Relaxed structures from a DFT study of Fe on Mo's site beside a vacancy of Se in free-standing monolayer 2H-MoSe2

They can include metastable forms and reference structures, such as a clean host or a free molecule. Learned potentials proposed many of the starting structures, and made any amorphous part.

A slab (FeMo35Se71, charge +1, net moment 5 μB), relaxed in r2SCAN+rVV10:
107
Lattice="19.822 0 0 -9.911 17.1663 0 0 0 19" pbc="T T F"
Se 16.502 1.92 7.846
Se -1.679 4.836 7.809
Se 1.673 4.822 7.827
Se 9.914 13.279 7.847
Se -8.206 16.122 7.775
Se 4.935 16.197 7.845
Se 8.241 16.152 7.815
Se 3.3 1.92 7.851
Se 6.602 1.919 7.888
Se 9.907 1.914 7.898
Se 13.211 1.924 7.889
Se 4.953 4.777 7.902
Se 8.255 4.767 7.907
Se 11.558 4.768 7.907
Se 14.86 4.784 7.896
Se 3.311 7.648 7.893
Se 6.605 7.621 7.903
Se 9.907 7.613 7.905
Se 13.211 7.623 7.903
Se -3.314 7.651 7.894
Se 0 7.651 7.895
Se -4.95 10.48 7.894
Se -1.651 10.501 7.893
Se 1.652 10.501 7.893
Se 4.951 10.481 7.893
Se 8.251 10.458 7.893
Se 11.569 10.455 7.892
Se -6.586 13.305 7.864
Se -3.296 13.347 7.887
Se 3.3 13.35 7.888
Se 6.594 13.313 7.86
Se 0.001 13.359 7.891
Se -4.941 16.199 7.859
Se -1.651 16.22 7.892
Se 1.65 16.222 7.891
Se -0.008 1.756 8.264
Fe 9.976 16.696 9.368
Mo 6.592 0.006 9.539
Mo 13.234 0.006 9.537
Mo 4.94 2.86 9.542
Mo 14.875 2.872 9.54
Mo -1.701 3.025 9.47
Mo 1.683 2.999 9.483
Mo -0.005 5.709 9.527
Mo 6.602 11.433 9.547
Mo 9.912 11.414 9.541
Mo 13.218 11.426 9.548
Mo 8.265 14.242 9.498
Mo 11.563 14.247 9.498
Mo -4.961 14.3 9.532
Mo -1.653 14.311 9.548
Mo 1.655 14.313 9.547
Mo 4.969 14.31 9.529
Mo -6.608 17.154 9.486
Mo 6.58 17.159 9.481
Mo 9.91 0.008 9.553
Mo 8.251 2.857 9.559
Mo 11.561 2.858 9.559
Mo -3.296 5.741 9.551
Mo 3.288 5.744 9.554
Mo 6.6 5.72 9.564
Mo 9.907 5.714 9.567
Mo 13.215 5.722 9.563
Mo -1.658 8.595 9.551
Mo 1.658 8.595 9.551
Mo 4.956 8.584 9.56
Mo 8.256 8.567 9.562
Mo 11.56 8.566 9.562
Mo 14.862 8.584 9.561
Mo -3.305 11.446 9.552
Mo 3.308 11.447 9.551
Mo 0.001 11.454 9.552
Se -8.308 16.237 11.108
Se 8.341 16.273 11.067
Se 3.215 1.906 11.157
Se 6.583 1.905 11.207
Se 9.907 1.905 11.218
Se 13.234 1.908 11.203
Se 16.6 1.903 11.151
Se -1.637 4.787 11.223
Se 1.63 4.784 11.22
Se 4.938 4.762 11.205
Se 8.251 4.76 11.223
Se 11.563 4.761 11.222
Se 14.877 4.769 11.207
Se -3.303 7.641 11.215
Se -0.001 7.627 11.191
Se 3.301 7.642 11.217
Se 6.602 7.624 11.224
Se 9.907 7.619 11.225
Se 13.215 7.625 11.224
Se -4.954 10.493 11.216
Se -1.65 10.5 11.212
Se 1.653 10.501 11.211
Se 4.955 10.495 11.215
Se 8.256 10.48 11.209
Se 11.563 10.477 11.211
Se -6.617 13.347 11.191
Se 9.913 13.328 11.177
Se -3.311 13.36 11.202
Se 0.002 13.363 11.208
Se 3.317 13.364 11.198
Se 6.622 13.356 11.192
Se -4.986 16.216 11.179
Se -1.664 16.221 11.202
Se 1.665 16.223 11.201
Se 4.984 16.217 11.186

A slab (FeMo35Se71, charge +1, net moment 1 μB), relaxed in HSE06:
107
Lattice="19.6876 0 0 -9.8438 17.05 0 0 0 19" pbc="T T F"
Se 3.308 1.916 7.807
Se 16.399 1.902 7.812
Se -1.653 4.758 7.801
Se 1.666 4.759 7.804
Se -8.212 16.079 7.816
Se -4.915 16.1 7.844
Se 4.898 16.089 7.841
Se 8.187 16.06 7.816
Se 0.016 1.824 7.901
Se 6.573 1.906 7.866
Se 9.845 1.903 7.882
Se 13.12 1.904 7.866
Se 4.935 4.75 7.874
Se 8.209 4.743 7.89
Se 11.486 4.742 7.89
Se 14.763 4.743 7.873
Se -3.286 7.579 7.881
Se 0.002 7.586 7.87
Se 3.289 7.583 7.878
Se 6.568 7.58 7.891
Se 9.846 7.577 7.898
Se 13.125 7.577 7.891
Se -4.924 10.414 7.891
Se -1.644 10.421 7.881
Se 1.64 10.421 7.88
Se 4.922 10.412 7.889
Se 8.202 10.408 7.889
Se 11.487 10.408 7.889
Se -6.549 13.244 7.856
Se 6.539 13.234 7.853
Se 9.845 13.238 7.863
Se -3.281 13.26 7.878
Se -0.004 13.262 7.879
Se 3.272 13.255 7.876
Se -1.64 16.108 7.872
Se 1.632 16.106 7.873
Mo -1.604 2.884 9.406
Mo 1.633 2.887 9.409
Fe 9.83 16.915 9.372
Mo 3.28 0.039 9.46
Mo 6.552 0.008 9.512
Mo 9.842 0.006 9.527
Mo 13.131 0.005 9.512
Mo 16.393 0.005 9.464
Mo 4.918 2.849 9.505
Mo 8.202 2.844 9.533
Mo 11.491 2.842 9.533
Mo 14.78 2.841 9.505
Mo -3.262 5.665 9.518
Mo 0.005 5.652 9.487
Mo 3.269 5.676 9.518
Mo 6.564 5.688 9.539
Mo 9.847 5.683 9.546
Mo 13.133 5.683 9.539
Mo -1.642 8.521 9.526
Mo 1.645 8.522 9.525
Mo 4.923 8.52 9.54
Mo 8.203 8.525 9.547
Mo 11.489 8.523 9.547
Mo 14.766 8.518 9.541
Mo -6.568 11.373 9.536
Mo -3.283 11.369 9.534
Mo -0.002 11.367 9.531
Mo 3.28 11.366 9.533
Mo 6.564 11.369 9.535
Mo 9.844 11.363 9.533
Mo -8.185 14.202 9.495
Mo -4.935 14.216 9.515
Mo -1.645 14.216 9.527
Mo 1.639 14.213 9.526
Mo 4.924 14.21 9.514
Mo 8.176 14.187 9.493
Se 3.204 1.923 11.119
Se 16.499 1.904 11.108
Se -1.587 4.676 11.148
Se 1.603 4.686 11.148
Se -4.958 16.129 11.147
Se -8.287 16.206 11.054
Se 8.255 16.183 11.055
Se 6.544 1.896 11.17
Se 9.845 1.896 11.183
Se 13.149 1.894 11.169
Se 4.91 4.729 11.17
Se 8.201 4.733 11.192
Se 11.494 4.731 11.191
Se 14.787 4.721 11.172
Se 0.002 7.547 11.156
Se -3.268 7.556 11.178
Se 3.272 7.561 11.18
Se 6.56 7.575 11.197
Se 9.846 7.576 11.199
Se 13.133 7.572 11.197
Se -4.922 10.422 11.186
Se -1.641 10.415 11.182
Se 1.638 10.414 11.181
Se 4.92 10.42 11.187
Se 8.204 10.424 11.192
Se 11.485 10.424 11.192
Se -6.568 13.284 11.178
Se -3.291 13.274 11.174
Se -0.003 13.267 11.178
Se 3.283 13.269 11.175
Se 6.56 13.276 11.178
Se 9.843 13.284 11.154
Se -1.654 16.113 11.172
Se 1.647 16.111 11.172
Se 4.939 16.114 11.151

A slab (FeMo35Se71, charge +1, net moment 3 μB), relaxed in HSE06:
107
Lattice="19.6876 0 0 -9.8438 17.05 0 0 0 19" pbc="T T F"
Se 3.321 1.915 7.813
Se 16.371 1.911 7.813
Se -1.666 4.764 7.826
Se 1.667 4.763 7.827
Se -6.527 13.224 7.848
Se 6.525 13.221 7.848
Se -8.16 16.041 7.803
Se 8.152 16.035 7.799
Se -4.9 16.094 7.848
Se 4.897 16.091 7.848
Se 6.577 1.905 7.871
Se 9.844 1.901 7.885
Se 13.112 1.905 7.87
Se 8.207 4.743 7.893
Se 11.482 4.743 7.892
Se 4.933 4.751 7.886
Se 14.756 4.75 7.885
Se -3.288 7.585 7.887
Se 0 7.578 7.888
Se 3.288 7.585 7.887
Se 6.566 7.579 7.894
Se 9.844 7.576 7.899
Se 13.123 7.579 7.894
Se -4.918 10.41 7.893
Se -1.639 10.417 7.887
Se 1.638 10.416 7.887
Se 4.917 10.409 7.893
Se 8.201 10.406 7.886
Se 11.487 10.406 7.886
Se 9.844 13.238 7.867
Se -3.27 13.253 7.879
Se -0.001 13.258 7.885
Se 3.268 13.252 7.879
Se -1.634 16.104 7.876
Se 1.633 16.104 7.876
Se 0.002 1.777 8.075
Mo 1.692 2.903 9.441
Mo 18.001 2.904 9.439
Fe 9.835 16.722 9.355
Mo 3.3 0.03 9.466
Mo 6.561 0.005 9.517
Mo 9.844 0.004 9.532
Mo 13.126 0.005 9.517
Mo 16.389 0.023 9.466
Mo 4.927 2.844 9.516
Mo 8.204 2.844 9.537
Mo 11.486 2.844 9.537
Mo 14.763 2.843 9.515
Mo -3.271 5.686 9.534
Mo 0.001 5.651 9.514
Mo 3.272 5.687 9.534
Mo 6.567 5.689 9.544
Mo 9.844 5.683 9.548
Mo 13.123 5.688 9.544
Mo -1.645 8.522 9.538
Mo 1.645 8.522 9.538
Mo 4.923 8.52 9.546
Mo 8.201 8.525 9.548
Mo 11.487 8.525 9.548
Mo 14.764 8.52 9.546
Mo -6.563 11.366 9.536
Mo -3.278 11.365 9.539
Mo -0.001 11.364 9.539
Mo 3.277 11.365 9.539
Mo 6.563 11.364 9.536
Mo 9.843 11.357 9.529
Mo -8.148 14.191 9.488
Mo -4.924 14.203 9.516
Mo -1.641 14.213 9.532
Mo 1.64 14.212 9.532
Mo 4.921 14.201 9.516
Mo 8.146 14.189 9.488
Se 3.235 1.912 11.141
Se 16.456 1.91 11.137
Se 9.844 13.288 11.135
Se -8.256 16.161 11.059
Se 8.247 16.155 11.062
Se 6.555 1.893 11.177
Se 9.845 1.894 11.187
Se 13.135 1.893 11.176
Se -1.621 4.703 11.173
Se 1.623 4.704 11.173
Se 4.918 4.731 11.178
Se 8.202 4.733 11.196
Se 11.487 4.733 11.196
Se 14.772 4.729 11.177
Se -3.278 7.571 11.193
Se 0 7.552 11.172
Se 3.278 7.571 11.193
Se 6.563 7.577 11.201
Se 9.844 7.577 11.199
Se 13.126 7.577 11.201
Se -4.921 10.421 11.19
Se -1.639 10.416 11.191
Se 1.639 10.416 11.191
Se 4.92 10.42 11.19
Se 8.206 10.425 11.192
Se 11.482 10.425 11.192
Se -6.554 13.268 11.182
Se -3.284 13.269 11.18
Se -0.001 13.266 11.184
Se 3.282 13.268 11.18
Se 6.552 13.265 11.181
Se -4.944 16.117 11.151
Se -1.648 16.11 11.179
Se 1.647 16.11 11.178
Se 4.941 16.115 11.151

A slab (FeMo35Se71, charge +1, net moment 5 μB), relaxed in HSE06:
107
Lattice="19.6876 0 0 -9.8438 17.05 0 0 0 19" pbc="T T F"
Se 3.283 1.893 7.85
Se -1.677 4.822 7.807
Se 1.665 4.807 7.826
Se -8.133 16 7.779
Se 8.189 16.049 7.847
Se 6.56 1.899 7.892
Se 9.838 1.897 7.905
Se 13.119 1.906 7.893
Se 16.386 1.893 7.855
Se 4.92 4.741 7.905
Se 8.198 4.733 7.913
Se 11.478 4.735 7.914
Se 14.756 4.752 7.898
Se -3.294 7.602 7.905
Se 0 7.607 7.901
Se 3.291 7.6 7.902
Se 6.56 7.57 7.913
Se 9.839 7.562 7.916
Se 13.121 7.572 7.912
Se -4.916 10.409 7.908
Se -1.638 10.43 7.906
Se 1.643 10.431 7.906
Se 4.921 10.412 7.907
Se 8.196 10.388 7.909
Se 11.49 10.384 7.907
Se -6.537 13.21 7.879
Se 6.554 13.226 7.879
Se 9.851 13.187 7.868
Se -3.271 13.252 7.9
Se 0.003 13.265 7.904
Se 3.28 13.256 7.903
Se -4.902 16.082 7.874
Se -1.637 16.104 7.902
Se 1.638 16.107 7.902
Se 4.894 16.077 7.852
Se -0.012 1.825 8.134
Mo -1.678 3.018 9.447
Fe 9.953 16.653 9.388
Mo 6.552 0.003 9.541
Mo 13.145 0.002 9.539
Mo 4.908 2.833 9.535
Mo 14.769 2.855 9.534
Mo 1.667 2.976 9.453
Mo -3.277 5.7 9.55
Mo -0.007 5.68 9.524
Mo 3.265 5.704 9.549
Mo 8.218 14.138 9.513
Mo 11.49 14.141 9.511
Mo -4.922 14.197 9.54
Mo 4.933 14.215 9.539
Mo -6.568 17.021 9.49
Mo 6.517 17.025 9.488
Mo 9.843 0.006 9.554
Mo 8.194 2.836 9.558
Mo 11.483 2.836 9.557
Mo 6.555 5.679 9.562
Mo 9.839 5.673 9.568
Mo 13.126 5.682 9.562
Mo -1.645 8.537 9.555
Mo 1.648 8.537 9.554
Mo 4.924 8.525 9.564
Mo 8.198 8.507 9.567
Mo 11.483 8.506 9.567
Mo 14.76 8.524 9.565
Mo 9.846 11.333 9.551
Mo 13.13 11.345 9.556
Mo -3.28 11.366 9.56
Mo 0.003 11.374 9.559
Mo 3.287 11.367 9.559
Mo 6.558 11.356 9.557
Mo -1.639 14.211 9.554
Mo 1.644 14.213 9.553
Se 3.189 1.9 11.14
Se 16.487 1.899 11.127
Se -8.232 16.103 11.123
Se 8.275 16.171 11.069
Se 6.537 1.891 11.199
Se 9.839 1.892 11.21
Se 13.144 1.896 11.194
Se 1.617 4.745 11.199
Se 4.901 4.723 11.192
Se 8.193 4.725 11.215
Se 11.484 4.726 11.214
Se 14.775 4.733 11.199
Se -1.625 4.756 11.211
Se -3.281 7.585 11.21
Se 0.001 7.575 11.188
Se 3.278 7.585 11.211
Se 6.556 7.567 11.219
Se 9.839 7.563 11.221
Se 13.125 7.569 11.22
Se -4.919 10.418 11.215
Se -1.637 10.425 11.211
Se 1.643 10.426 11.21
Se 4.923 10.421 11.215
Se 8.2 10.405 11.21
Se 11.487 10.401 11.212
Se -6.563 13.248 11.195
Se 9.852 13.232 11.185
Se -3.284 13.266 11.204
Se 0.004 13.271 11.208
Se 3.293 13.27 11.199
Se 6.578 13.266 11.196
Se -4.946 16.105 11.176
Se -1.65 16.11 11.2
Se 1.653 16.113 11.197
Se 4.939 16.104 11.192

A slab (FeMo35Se71, net moment 4 μB), relaxed in HSE06:
107
Lattice="19.6876 0 0 -9.8438 17.05 0 0 0 19" pbc="T T F"
Se 3.303 1.902 7.81
Se 16.384 1.901 7.81
Se -1.669 4.801 7.803
Se 1.668 4.801 7.803
Se -8.192 16.032 7.808
Se 8.19 16.031 7.807
Se -4.912 16.086 7.848
Se 4.912 16.086 7.848
Se 6.568 1.899 7.87
Se 9.844 1.896 7.885
Se 13.12 1.899 7.87
Se 4.927 4.747 7.88
Se 8.204 4.736 7.892
Se 11.483 4.736 7.892
Se 14.761 4.747 7.88
Se -3.29 7.599 7.88
Se 0 7.603 7.877
Se 3.289 7.599 7.88
Se 6.563 7.575 7.893
Se 9.844 7.568 7.899
Se 13.125 7.575 7.893
Se -4.919 10.413 7.891
Se -1.641 10.429 7.884
Se 1.64 10.429 7.884
Se 4.919 10.413 7.89
Se 8.197 10.396 7.891
Se 11.49 10.396 7.891
Se -6.543 13.226 7.856
Se 6.542 13.226 7.855
Se 9.844 13.205 7.866
Se -3.276 13.256 7.881
Se 0 13.264 7.884
Se 3.275 13.256 7.881
Se -1.639 16.104 7.879
Se 1.638 16.104 7.878
Se 0 1.843 8.038
Mo -1.677 2.946 9.412
Mo 1.677 2.946 9.413
Fe 9.842 16.768 9.378
Mo 3.286 0.005 9.464
Mo 6.552 0.001 9.517
Mo 9.844 0.001 9.532
Mo 13.135 0.001 9.517
Mo 16.402 0.004 9.464
Mo 4.914 2.839 9.507
Mo 8.199 2.837 9.535
Mo 11.489 2.837 9.535
Mo 14.773 2.839 9.507
Mo -3.269 5.701 9.523
Mo 0 5.679 9.498
Mo 3.269 5.701 9.523
Mo 6.56 5.682 9.539
Mo 9.844 5.674 9.546
Mo 13.127 5.682 9.539
Mo -4.922 8.524 9.543
Mo -1.645 8.535 9.531
Mo 1.645 8.535 9.531
Mo 4.922 8.524 9.543
Mo 8.199 8.513 9.547
Mo 11.488 8.513 9.547
Mo 9.844 11.338 9.535
Mo -6.558 11.359 9.537
Mo -3.28 11.368 9.538
Mo 0 11.372 9.537
Mo 3.279 11.368 9.538
Mo 6.557 11.359 9.537
Mo 8.185 14.148 9.497
Mo 11.502 14.149 9.498
Mo -4.929 14.202 9.519
Mo -1.642 14.212 9.532
Mo 1.642 14.212 9.532
Mo 4.929 14.202 9.518
Se 3.201 1.91 11.118
Se 16.487 1.91 11.117
Se -8.273 16.145 11.068
Se 8.271 16.144 11.069
Se 6.54 1.891 11.171
Se 9.844 1.891 11.184
Se 13.148 1.891 11.171
Se -1.617 4.725 11.16
Se 1.617 4.725 11.16
Se 4.905 4.726 11.167
Se 8.197 4.726 11.191
Se 11.491 4.726 11.191
Se 14.783 4.726 11.167
Se -3.275 7.578 11.187
Se 0 7.568 11.164
Se 3.275 7.578 11.187
Se 6.557 7.569 11.197
Se 9.844 7.567 11.197
Se 13.131 7.569 11.197
Se -4.919 10.42 11.191
Se -1.639 10.423 11.188
Se 1.639 10.423 11.188
Se 4.919 10.42 11.191
Se 8.199 10.41 11.192
Se 11.488 10.41 11.192
Se 9.843 13.248 11.158
Se -6.563 13.262 11.183
Se -3.288 13.27 11.179
Se 0 13.27 11.184
Se 3.287 13.27 11.179
Se 6.562 13.262 11.183
Se -4.956 16.114 11.152
Se -1.652 16.11 11.176
Se 1.652 16.11 11.176
Se 4.956 16.114 11.152

A slab (FeMo35Se71, net moment 4 μB), relaxed in HSE06:
107
Lattice="19.6876 0 0 -9.8438 17.05 0 0 0 19" pbc="T T F"
Se 3.337 1.883 7.809
Se 6.586 1.893 7.846
Se 9.843 1.893 7.845
Se 13.103 1.896 7.846
Se 16.359 1.873 7.812
Se 8.207 4.738 7.846
Se 11.479 4.738 7.846
Se -1.664 4.782 7.794
Se 1.668 4.765 7.808
Se -3.288 7.608 7.836
Se 3.288 7.607 7.834
Se 6.566 7.581 7.846
Se 13.121 7.582 7.847
Se -4.912 10.415 7.848
Se -1.633 10.417 7.844
Se 1.635 10.418 7.844
Se 4.913 10.413 7.847
Se 8.201 10.416 7.848
Se 11.487 10.416 7.848
Se -6.513 13.223 7.822
Se 6.519 13.222 7.824
Se -3.263 13.252 7.847
Se 0.001 13.256 7.847
Se 3.264 13.25 7.847
Se -4.892 16.086 7.844
Se -1.631 16.098 7.844
Se 1.629 16.098 7.844
Se 4.879 16.079 7.84
Se 4.925 4.752 7.867
Se 14.761 4.754 7.863
Se 0.003 7.559 7.873
Se 9.843 7.579 7.85
Se 9.851 13.262 7.881
Se -8.155 16.075 7.855
Se 8.136 16.073 7.868
Mo 3.357 0.023 9.5
Mo 16.312 0.007 9.5
Se -0.003 1.574 9.499
Mo 4.954 2.83 9.499
Mo 8.214 2.843 9.498
Mo 11.474 2.843 9.498
Mo 14.738 2.836 9.499
Mo 1.877 2.975 9.5
Mo 17.805 3.016 9.5
Mo -0.002 5.632 9.5
Mo -3.283 5.741 9.5
Mo 3.276 5.745 9.499
Mo 6.576 5.693 9.498
Mo 9.843 5.683 9.498
Mo 13.112 5.692 9.498
Mo -4.923 8.53 9.499
Mo -1.652 8.532 9.499
Mo 1.657 8.534 9.499
Mo 4.922 8.529 9.499
Mo 8.201 8.528 9.498
Mo 11.486 8.527 9.498
Mo -6.549 11.358 9.499
Mo -3.268 11.361 9.499
Mo 0.001 11.363 9.499
Mo 3.271 11.361 9.499
Mo 6.549 11.355 9.499
Mo 9.845 11.351 9.499
Mo -8.09 14.16 9.5
Mo -4.906 14.184 9.499
Mo -1.631 14.206 9.499
Mo 1.633 14.206 9.499
Mo 4.906 14.186 9.499
Mo 8.103 14.157 9.501
Fe 9.858 16.285 9.501
Mo -3.26 17.042 9.499
Mo -0.001 17.047 9.498
Mo 3.259 17.044 9.499
Se 11.478 4.738 11.15
Se 4.926 4.752 11.13
Se 14.76 4.754 11.135
Se 0.004 7.56 11.126
Se 9.843 7.579 11.146
Se 9.851 13.261 11.119
Se -8.154 16.075 11.145
Se 8.135 16.073 11.133
Se 3.338 1.883 11.19
Se 6.587 1.893 11.151
Se 9.843 1.893 11.151
Se 13.102 1.896 11.151
Se 16.358 1.873 11.187
Se 8.207 4.738 11.15
Se -1.664 4.782 11.206
Se 1.669 4.765 11.192
Se -3.289 7.608 11.162
Se 3.289 7.607 11.165
Se 6.566 7.581 11.151
Se 13.121 7.581 11.151
Se -4.912 10.415 11.15
Se -1.633 10.417 11.154
Se 1.635 10.418 11.154
Se 4.913 10.413 11.151
Se 8.201 10.416 11.15
Se 11.487 10.415 11.15
Se -6.512 13.222 11.177
Se 6.517 13.221 11.175
Se -3.262 13.252 11.151
Se 0.001 13.256 11.151
Se 3.263 13.25 11.151
Se -4.891 16.086 11.155
Se -1.631 16.098 11.153
Se 1.628 16.099 11.153
Se 4.878 16.079 11.158

A slab (FeMo35Se71, net moment 6 μB), relaxed in HSE06:
107
Lattice="19.6876 0 0 -9.8438 17.05 0 0 0 19" pbc="T T F"
Se 3.293 1.886 7.844
Se -1.655 4.856 7.796
Se -8.102 15.987 7.768
Se 6.565 1.896 7.902
Se 9.835 1.893 7.92
Se 13.099 1.893 7.905
Se 16.355 1.89 7.852
Se 4.919 4.741 7.918
Se 8.197 4.734 7.925
Se 11.474 4.733 7.923
Se 1.662 4.796 7.851
Se 14.754 4.752 7.906
Se -3.29 7.616 7.904
Se 0.008 7.612 7.916
Se 3.29 7.597 7.921
Se 6.559 7.573 7.929
Se 9.838 7.567 7.929
Se 13.121 7.576 7.919
Se -4.912 10.412 7.917
Se -1.632 10.433 7.917
Se 1.647 10.431 7.925
Se 4.922 10.416 7.93
Se 8.195 10.397 7.925
Se 11.491 10.391 7.917
Se -6.526 13.207 7.884
Se -3.262 13.25 7.91
Se 6.553 13.239 7.896
Se 9.848 13.203 7.885
Se 0.007 13.263 7.922
Se 3.28 13.255 7.925
Se -4.884 16.076 7.879
Se -1.631 16.099 7.913
Se 1.634 16.101 7.919
Se 4.893 16.078 7.875
Se 8.205 16.078 7.879
Se -0.032 1.835 8.117
Mo 17.933 3.03 9.438
Fe 9.998 16.693 9.378
Mo 4.909 2.826 9.541
Mo 14.748 2.842 9.537
Mo 1.677 2.931 9.452
Mo -3.273 5.719 9.539
Mo -0.006 5.69 9.534
Mo 11.51 14.143 9.515
Mo -4.913 14.192 9.546
Mo 8.212 14.153 9.527
Mo -6.553 17.019 9.486
Mo 6.496 17.036 9.521
Mo 6.561 -0.002 9.551
Mo 9.84 0.001 9.57
Mo 8.192 2.835 9.569
Mo 11.475 2.836 9.569
Mo 3.268 5.698 9.562
Mo 6.555 5.678 9.575
Mo 9.838 5.675 9.577
Mo 13.121 5.684 9.565
Mo -4.924 8.529 9.57
Mo -1.644 8.541 9.563
Mo 1.649 8.539 9.572
Mo 4.924 8.525 9.582
Mo 8.198 8.512 9.58
Mo 11.484 8.512 9.575
Mo -6.552 11.347 9.565
Mo 9.85 11.341 9.562
Mo -3.275 11.366 9.57
Mo 0.005 11.373 9.576
Mo 3.285 11.368 9.579
Mo 6.561 11.367 9.574
Mo -1.637 14.208 9.568
Mo 1.643 14.211 9.573
Mo 4.931 14.213 9.561
Mo 3.284 17.046 9.559
Se 3.199 1.887 11.148
Se 16.459 1.904 11.148
Se -8.219 16.105 11.119
Se 8.309 16.205 11.064
Se 6.536 1.887 11.207
Se 9.835 1.892 11.222
Se 13.133 1.896 11.208
Se 1.611 4.719 11.194
Se 4.901 4.716 11.201
Se 8.193 4.726 11.225
Se 11.486 4.729 11.221
Se 14.78 4.737 11.19
Se -1.635 4.756 11.211
Se -3.28 7.585 11.213
Se 0 7.576 11.2
Se 3.278 7.577 11.227
Se 6.558 7.567 11.232
Se 9.842 7.567 11.229
Se 13.128 7.57 11.223
Se -4.916 10.417 11.222
Se -1.637 10.423 11.224
Se 1.643 10.425 11.23
Se 4.927 10.423 11.231
Se 8.205 10.413 11.222
Se 11.49 10.406 11.22
Se -6.554 13.248 11.203
Se 9.858 13.248 11.187
Se -3.282 13.263 11.215
Se 0.002 13.268 11.224
Se 3.292 13.269 11.22
Se 6.583 13.278 11.215
Se -4.941 16.102 11.18
Se -1.65 16.106 11.214
Se 1.644 16.109 11.218
Se 4.929 16.099 11.22

A slab (FeMo35Se71), relaxed in HSE06:
107
Lattice="19.6876 0 0 -9.8438 17.05 0 0 0 19" pbc="T T F"
Se 3.31 1.909 7.824
Se 16.388 1.893 7.823
Se -1.646 4.786 7.795
Se 1.661 4.752 7.826
Se -8.175 16.065 7.814
Se 8.144 16.052 7.807
Se 0.004 1.794 7.95
Se 6.574 1.901 7.883
Se 9.845 1.898 7.9
Se 13.116 1.897 7.883
Se 4.931 4.746 7.891
Se 8.207 4.739 7.905
Se 11.485 4.737 7.903
Se 14.764 4.742 7.885
Se -3.285 7.59 7.886
Se 0.005 7.59 7.884
Se 3.286 7.579 7.892
Se 6.565 7.576 7.902
Se 9.845 7.574 7.907
Se 13.125 7.577 7.899
Se -4.918 10.415 7.898
Se -1.64 10.423 7.892
Se 1.639 10.42 7.894
Se 4.915 10.406 7.899
Se 8.2 10.407 7.893
Se 11.491 10.409 7.893
Se -6.533 13.236 7.858
Se 6.525 13.225 7.856
Se 9.845 13.242 7.861
Se -3.272 13.257 7.89
Se -0.002 13.26 7.896
Se 3.265 13.25 7.889
Se -4.899 16.095 7.855
Se -1.634 16.103 7.89
Se 1.632 16.102 7.892
Se 4.889 16.086 7.859
Fe 9.827 16.798 9.328
Mo -1.645 2.927 9.413
Mo 1.644 2.881 9.429
Mo 3.308 0.031 9.474
Mo 6.561 0 9.529
Mo 9.843 0.001 9.547
Mo 13.125 0 9.532
Mo 4.92 2.844 9.521
Mo 8.202 2.841 9.549
Mo 11.49 2.839 9.549
Mo 14.776 2.837 9.515
Mo -3.262 5.682 9.519
Mo 0.002 5.661 9.502
Mo 3.265 5.677 9.533
Mo 13.132 5.683 9.546
Mo -4.92 8.522 9.548
Mo -1.642 8.526 9.536
Mo 1.645 8.524 9.54
Mo -6.561 11.37 9.541
Mo -3.279 11.367 9.545
Mo -0.001 11.365 9.546
Mo 3.277 11.363 9.546
Mo 6.559 11.363 9.54
Mo 9.845 11.363 9.531
Mo -8.167 14.198 9.488
Mo -4.926 14.209 9.525
Mo -1.641 14.212 9.543
Mo 1.638 14.209 9.544
Mo 4.917 14.2 9.525
Mo 8.162 14.183 9.485
Mo 6.534 17.044 9.484
Mo 6.563 5.686 9.551
Mo 9.847 5.681 9.557
Mo 4.92 8.516 9.552
Mo 8.202 8.524 9.553
Mo 11.489 8.524 9.552
Se -8.293 16.202 11.043
Se 3.211 1.916 11.135
Se 16.496 1.897 11.118
Se 9.844 13.294 11.139
Se 8.268 16.164 11.055
Se 6.545 1.892 11.185
Se 9.846 1.894 11.199
Se 13.15 1.894 11.185
Se -1.598 4.697 11.166
Se 1.598 4.685 11.162
Se 4.908 4.727 11.182
Se 8.201 4.733 11.203
Se 11.495 4.732 11.201
Se 14.791 4.724 11.174
Se -3.271 7.562 11.186
Se 0.001 7.553 11.168
Se 3.271 7.561 11.194
Se 6.561 7.576 11.205
Se 9.847 7.578 11.204
Se 13.132 7.574 11.202
Se -4.922 10.421 11.194
Se -1.64 10.414 11.195
Se 1.638 10.413 11.196
Se 4.92 10.417 11.196
Se 8.207 10.428 11.193
Se 11.483 10.429 11.193
Se -6.568 13.282 11.183
Se -3.289 13.269 11.187
Se -0.003 13.262 11.195
Se 3.283 13.263 11.19
Se 6.561 13.271 11.181
Se -4.948 16.118 11.164
Se -1.65 16.108 11.191
Se 1.646 16.106 11.192
Se 4.934 16.102 11.169
